cubic ordered RbGa₀.₅Al₀.₅F₃ (Fm-3m, cubic) | r2SCAN | volumetric mass density 3.95 g/cm³ | energy relative to competing phases 100 meV per atom | crystal binding energy relative to isolated atoms 4.43 eV atom⁻¹